Simulation summary

We ran LAK on r2SCAN geometries on an O atom (bonded to 2 In and 2 Zn; 2.70 Å from the defect) at an O vacancy holding one H (charge +1; as H on metal; the missing O was bonded to 2 In, 1 Ga and 1 Zn; nearest metals Zn at 2.1 Å, Ga at 2.2 Å, In at 2.6 Å, In at 2.7 Å and Ga at 3.3 Å) in low-density amorphous InGaZnO4 (4.75 g/cm³) (remark: such values missed their lab check; a learned potential made the glass) and found that its ¹⁷O quadrupolar coupling constant C_Q is -3.21 MHz.